DFT results

At the r2SCAN+rVV10 level, the reaction CH3O3S* + H2 → MeSO3H + H* at a full inhibitor layer of methanesulfonic acid (bound by MeSO3H → CH3SO3* + ½ H2; 6.1 per nm²) on bare W(110) slab (1.48 nm² cell) shows a H–O separation at the saddle point for the bond that forms of 1.05 Å, a transition-state distance of the cleaved H-H bond of 1.32 Å, a shorter of the two scissile oxygen–tungsten bond distances at the transition state of 2.38 Å, a longer of the two scissile O–W bond lengths in the TS geometry of 3.64 Å, a lower bound on the imaginary frequency of the transition state of 414 1/cm and a zero-point energy difference between the transition state and the separated reactants of 0.13 eV.
According to RPBE + transition-state theory with r2SCAN vibrations, the vacancy left by removing one Si atom from the Si-terminated (10-10) surface of C40 NbSi<sub>2</sub> (top atoms shifted to the lowest form found in the cut's own cell) (remark: the same calculation in r2SCAN missed its lab check on pure metals' adatoms) has a log10[D<sub>d</sub> (cm²/s)] along [010] at T = 300 °C of -9.7, a log10 of the surface mass-transport diffusivity δD (cm³/s) at 100 °C along [010], stoichiometric crystal of -26.4, a log10 of the surface mass-transport diffusivity δD (cm³/s) at 300 °C along [010], stoichiometric crystal of -20.7 and a log10 of the surface mass-transport diffusivity δD (cm³/s) at 400 °C along [010], stoichiometric crystal of -19.1.
At the transition-state theory on r2SCAN+rVV10 (no better than guessing on published processes) level, the initial uptake of HfCl4 after the inhibitor trichloro(propyl)silane (100 Pa; a full layer wherever it stays) on bare W(110) surface relative to amorphous SiO<sub>2</sub> with 4.1 OH nm⁻² (precursor at 10 Pa) (remark: this method missed its lab check on sticking probabilities; first steps on ideal surfaces, not a film's selectivity; one patch of a glass that a learned potential made; the slab has a lower form; this approach missed its lab check on selectivity; uptake on W(110) is rough) shows a log10 of the ratio of the uptake rate on W(110) to that on SiO<sub>2</sub> at 150 °C of 0.0 and a log10 of the ratio of the uptake rate on W(110) to that on SiO<sub>2</sub> at 250 °C of 0.0.
At the ωB97M-V//ωB97X-D3(BJ) level, gaseous BMe(NMe3) (name: methyl(trimethylamine)boron) (remark: not checked against measurements) shows an IP_vert of 5.86 eV and an adiabatic ionization energy of 5.30 eV.
According to r2SCAN-D4//ωB97X-D3(BJ), the gas-phase ligand exchange Ru(C2H5)Cp(CO)2 + AlI3 → RuCpI(CO)2 + Al(C2H5)I2 (remark: not checked against measurements) has a ΔH‡ (298 K, singlet path, vs. separated reactants) of 25.9 kJ mol⁻¹.
According to transition-state theory on optB88-vdW//r2SCAN+rVV10, the reaction O-H* + HfI4 → O-HfI3* + HI at a full inhibitor layer of bis(dimethylamino)dimethylsilane (bound by SiMe2(NMe2)2 + H* → SiC4H12N* + C2H7N; 2.1 per nm²) on amorphous SiO2 with 4.1 OH per nm² (1.45 nm² cell, gas at 10 Pa) (remark: not checked against measurements; one patch of a glass that a learned potential made; the slab has a lower form; with estimated vibrations) has an Arrhenius activation energy of the reaction from the adsorbed state at 250 °C of 0.52 eV, a log10 k<sub>fwd</sub> (k<sub>fwd</sub> in s⁻¹, adsorbed reactant) at 250 °C of 8.1, a log k<sub>b</sub> (base 10, backward reaction, s⁻¹) at 250 °C of 10.3 and a log10 of the reactive sticking coefficient at 250 °C of -4.7.
At the RPBE level, the Σ85 (920)[001] symmetric tilt grain boundary in fcc Al (remark: the same calculation in r2SCAN missed its lab check) shows a σ<sub>GB</sub> (grain boundary energy) of 0.516 J/m^2.
According to HSE06-D3(BJ) on r2SCAN+rVV10 geometries, one He atom on free-standing pristine monolayer 1H-WS2 (remark: r2SCAN+rVV10 missed its lab check on the few such cases measured; partly strain, at r2SCAN+rVV10's lattice constant) has an energy at the top of the permeation barrier, measured from the gas-phase level of 5.97 eV, a diffusion barrier through the sheet, starting from the physisorption site of 5.99 eV and an activation energy E<sub>a</sub> from the in-pore minimum to the highest point of the crossing path of 0.10 eV.
According to HSE06 on r2SCAN geometries, an O vacancy (charge +1; the missing O was bonded to 1 In, 1 Ga and 2 Zn; nearest metals Ga at 1.9 Å, Zn at 2.0 Å, Zn at 2.4 Å, In at 2.6 Å and In at 3.4 Å) in amorphous oxide with a metal composition of In:Ga:Zn = 3:1:2 (remark: not checked against measurements; a learned potential made the glass; this form is never the stable one in HSE06) has a standard deviation of the complete electron paramagnetic resonance line shape from hyperfine coupling to indium, gallium and hydrogen nuclei of 38.8 mT, an rms width of the whole ESR spectrum from In, Ga and H hyperfine coupling with the dominant nucleus omitted of 8.5 mT and a spin PR (fraction of the ~170-atom supercell) of 0.048.
According to HSE06 on r2SCAN geometries, an O atom (neighbours Ga at 1.78 Å (which has 4 O), Ga at 1.82 Å (4 O); 2.51 Å from the defect) at an O vacancy holding two H (charge +1; as unbonded H and H on metal; the missing O was bonded to 3 Ga; nearest metals Ga at 1.7 Å, Ga at 2.1 Å, Ga at 2.5 Å, Ga at 3.0 Å and Ga at 3.4 Å) in non-crystalline Ga-Zn oxide of metal composition Ga:Zn = 5:1 (remark: a learned potential made the glass; this form is never the stable one in HSE06) has a s-orbital spin population in the atom's PAW sphere of 0.002 electrons and a n<sub>p</sub>↑ − n<sub>p</sub>↓ within the atomic PAW sphere of 0.061 electrons.
At the r2SCAN+rVV10//rev-vdW-DF2 level, the decomposition of adsorbed Al(acac)(N(CH<sub>3</sub>)<sub>2</sub>)2 to adsorbed Al(acac)(N(CH<sub>3</sub>)<sub>2</sub>) and adsorbed N(CH<sub>3</sub>)<sub>2</sub> on the Al/Ir-terminated (110) surface of IrAl (acac: acetylacetonate) (remark: this method puts whole depositions too far uphill) shows a ΔE<sub>rxn</sub> (species adsorbed separately) of -0.23 eV.
At the scalar-relativistic r2SCAN level, an isolated pair of neutral B and Ag atoms (lowest electronic state found, the interaction energy over the bare nuclei's repulsion) (remark: not checked against measurements) shows a screening function χ at an internuclear separation of 0.4 Å of 0.109, a screening function χ at an internuclear separation of 0.45 Å of 0.0894, a screening function χ at an internuclear separation of 0.5 Å of 0.0745, a screening function χ at an internuclear separation of 0.6 Å of 0.0524, a screening function χ at an internuclear separation of 0.7 Å of 0.0353 and a screening function χ at an internuclear separation of 0.8 Å of 0.0232.
According to ωB97M-V/C-PCM//B3LYP-D4, Si–O bond cleavage by aqueous F⁻ in the low-k organosilicate cluster model Si(CH<sub>3</sub>)<sub>2</sub>(OH)-OH (3 further explicit waters, etchant at 1 mol/L, associative path) (remark: this method missed its lab check) has a Δ‡G at 25 °C (greatest increase from the reactants or any preceding local minimum) of 89.0 kJ mol⁻¹ and a log10 of the pseudo-first-order Eyring rate constant per bond in s⁻¹ at 25 °C and 1 mol/L etchant of -2.8.
At the r²SCAN level, heavily Al-doped 4H-SiC (P6_3mc) with 2.78% substitution on the Si sublattice (1.3×10²¹ cm⁻³) (periodic array of neutral dopants, site beside 4 C (hexagonal), at the undoped r2SCAN lattice, site symmetry 3m, no spin-orbit coupling) (remark: not checked against measurements; another form is close in energy, and other methods may prefer it) shows a doping shift ΔE<sub>v</sub> of the lowest-energy component of the split VB edge of -0.407 eV, a spectral weight of the lowest VBM-derived level of 10 %, a dopant-induced energy shift of the second-lowest-lying state split from the valence-band edge of 0.105 eV and a spectral weight (SW) of the second lowest of the levels split from the top of the valence band of 89 %.
According to ωB97M-V/C-PCM//B3LYP-D4, Al-O bond breaking by HF<sub>2</sub>⁻(aq) in Al<sub>2</sub>O<sub>3</sub> modeled as an Al(OH)F(H<sub>2</sub>O)-OAl(OH)<sub>2</sub>(H<sub>2</sub>O) cluster (3 further explicit waters, etchant at 1 mol/L, a path on which the metal first binds the new group) (remark: this method missed its lab check; the change with temperature is unreliable; the metal has fewer neighbors than in many solids, so may react far more easily than its film; the metal may hold too few waters; ωB97M-V's barriers on metals are below measured ones; forms with a further bridge, which can be much lower, were left out) has a log10 of the pseudo-first-order Eyring rate constant per bond in s⁻¹ at 80 °C and 1 mol/L etchant of 6.9.
At the B2GP-PLYP-D3(BJ)//ωB97X-D3(BJ) level, gaseous SnMeBr (name: bromo(methyl)tin) (remark: not checked against measurements) shows an IP_vert of 8.67 eV, an adiabatic ionization energy of 8.41 eV, a vertical electron affinity of 1.05 eV, an adiabatic EA of 1.23 eV and a vertical photodetachment energy of the anion of 1.30 eV.
According to r2SCAN with HSE06 band edges, the Cu<sub>i</sub> defect in cubic Y<sub>2</sub>O<sub>3</sub> in Ia-3 (in the growth that favours it most, with chemical potentials relative to the elements of 0 eV for Cu) (remark: a lower state may be missing; not checked against measurements) has a formation energy in the +3 charge state with the Fermi level at the valence band maximum of -2.55 eV, a formation energy in the +2 charge state with the Fermi level at the valence band maximum of -1.90 eV, a formation energy in the +1 charge state with the Fermi level at the valence band maximum of -0.57 eV and a formation energy with the Fermi level at midgap of 2.26 eV.
At the PBEsol ΔSCF on r2SCAN+rVV10 geometries level, a surface Si atom (bonded to 3 Si, and to Si of the adsorbate; 0.2 Å below the adsorbate-free surface's top heavy atom) beside reacted SiMe3(OH) (split into C3H9Si (on Si) and OH (on Si)) on clean Si(100)-p(2×2) surface with asymmetric dimers (coverage 0.85 per nm²) (remark: its lab check passed, but had no case like this; other products may be lower) shows a Si 2p3/2 binding energy (referenced to the vacuum level of the adsorbate-free surface, calibrated to one measured line) of 104.25 eV and a silicon 2p3/2 core-electron binding energy shift (ΔCEBE) from the same level in the substrate of -0.09 eV.
At the r²SCAN level, an In atom (neighbours O at 2.07, 2.08, 2.12, 2.20 and 2.21 Å; nearest metal Zn at 2.89 Å; 4.27 Å from the defect) at interstitial H (charge 0; as H on metal; nearest metals Zn at 1.7 Å, Zn at 1.7 Å, In at 2.8 Å, Zn at 3.0 Å and In at 3.0 Å) in non-crystalline In-Zn oxide of metal composition In:Zn = 1:5 (remark: a learned potential made the glass; the structure isn't a minimum in HSE06; this form is never the stable one in HSE06) shows a s-orbital spin population in the atom's PAW sphere of -0.001 electrons, a n<sub>p</sub>↑ − n<sub>p</sub>↓ within the atomic PAW sphere of 0.000 electrons and an atomic d spin population ρ<sub>d</sub> within the PAW radius of 0.002 electrons.
At the DD-PBE0 level, an O vacancy with two H inside, in amorphous GaZnO (cation ratio Ga:Zn = 1:1) (remark: a learned potential made the glass; not checked against measurements) shows a spread (1σ) over sites in the smallest single-hop diffusion barrier of H among the cations, charge state 0 of 0.61 eV, a site-to-site standard deviation of the minimum single-hop activation energy for 2 M–H → H<sub>2</sub> (q = 0) of 0.33 eV and a site-to-site standard deviation of the lowest single-hop barrier from two metal-bound H atoms to one metal-bound H and a hydroxyl group in charge state 0 of 0.22 eV.
At the r2SCAN+rVV10 level, a C atom (in C4H10Ga; bonded to 2 H, C and Ga) of reacted GaEt3 (split into C4H10Ga (on Al and O) and C2H5 (on Al)) on clean α-Al<sub>2</sub>O<sub>3</sub>(0001) (coverage 0.73 per nm²) (remark: other products may be lower) shows a d_C-H of 1.09 Å, a bond distance R(C–C) of 1.53 Å, a d_C-Ga of 1.97 Å and a Δz above the uppermost heavy atom of the adsorbate-free surface of 2.8 Å.
According to rev-vdW-DF2, the reaction Ni(Cp)* → Ni* + (Cp)* on Ni/Si-terminated NiSi(111) has a Ni-C bond length in the transition state (breaking bond) of 2.95 Å, a ν‡ (magnitude of the imaginary frequency, fixed slab) of 37 1/cm, a net charge on the adsorbate at the saddle point (Bader partitioning) of -0.99 e and an E<sub>ZPE</sub>(TS) − E<sub>ZPE</sub>(IS) of -0.04 eV.
According to RPBE on r2SCAN geometries, substitutional palladium on an tantalum site in a-Ru<sub>50</sub>Ta<sub>50</sub> (mean over sites) (remark: the same calculation in r2SCAN missed its lab check; a learned potential made the glass; only 2 sites gave a value; sites were chosen for an easy hop of the host's atom) has an E<sub>a</sub>(vacancy hop) − E<sub>a</sub>(Ta self-hop), from barrier difference minus vacancy binding of 0.17 eV.
According to HSE06-D3(BJ)//r2SCAN+rVV10, the etch step (*N)2Si(OH)2 + H2O(g) → (*N)Si(OH)3 + *NH (H2O breaking the Si-N back bond; once the site has reacted with 1 H2O) on amorphous Si<sub>3</sub>N<sub>4</sub> surface terminated with 4.3 NH<sub>2</sub> and 4.3 NH per nm² (at the Si that starts bonded to O at 1.63, O at 1.66, N at 1.75 and N at 1.79 Å, whose 1.75 Å bond breaks, 1.16 nm² cell) (remark: its edge-sharing tetrahedra may be unusually reactive; one patch of a glass that a learned potential made; one site of one small amorphous model; the surface is metastable, as it has a lower form) has a calculated HOMO–LUMO gap of the thin slab with the reaction products adsorbed, including surface states of 4.76 eV.